non-crystalline Ga2O3, Ga atom (bonded to 4 O and 1 H; to 4 O without the defect; 1.78 Å from the defect) at an O vacancy holding one H (charge +1; as H on metal; the missing O was bonded to 3 Ga; nearest metals Ga at 1.8 Å, Ga at 2.2 Å, Ga at 2.3 Å, Ga at 3.1 Å and Ga at 3.6 Å) by r2SCAN (remark: such values missed their lab check; a learned potential made the glass) -> quadrupole interaction constant C_Q of the ⁷¹Ga nucleus -26.4 MHz, η (EFG) 0.35
amorphous multicomponent oxide with In, Ga and Zn cations in a mole ratio of 1:2:1, Ga atom (bonded to 4 O at 1.81 to 1.88 Å), defect-free, quenched sample 7 by r2SCAN with semicore states (remark: such values missed their lab check; a learned potential made the glass) -> quadrupole interaction constant C_Q of the ⁷¹Ga nucleus 9.8 MHz
non-crystalline Ga-Zn oxide of metal composition Ga:Zn = 1:1, Ga atom (bonded to 5 O; 3.79 Å from the defect) at an O vacancy with one H 4.0 Å away (charge -1; as H on metal; the missing O was bonded to 2 Ga and 2 Zn; the metals nearest to the vacant site are Ga at 1.3 Å, Zn at 1.8 Å, Zn at 2.1 Å, Zn at 3.2 Å and Zn at 3.4 Å) by HSE06 on r2SCAN geometries (remark: such values missed their lab check; a learned potential made the glass; metals trap two of the electrons) -> quadrupole interaction constant C_Q of the ⁷¹Ga nucleus 21.7 MHz
amorphous multicomponent oxide with In, Ga and Zn cations in a mole ratio of 1:4:1, Ga atom (bonded to 5 O; 3.85 Å from the defect) at an O vacancy (charge 0; the missing O was bonded to 1 In, 1 Ga and 2 Zn; nearest metals Zn at 1.7 Å, In at 1.7 Å, Zn at 1.8 Å, Ga at 2.4 Å and Ga at 3.6 Å) by LAK on r2SCAN geometries (remark: such values missed their lab check; a learned potential made the glass) -> quadrupole interaction constant C_Q of the ⁷¹Ga nucleus 14.8 MHz